Computed values

At the r2SCAN+D3(BJ) level, TeSeO6 (C2, #5) shows a volume per atom of 12.5 Å³/atom.